Computed values

NiCu [#38]; r2SCAN; atomic volume: 10.9 Å^3/atom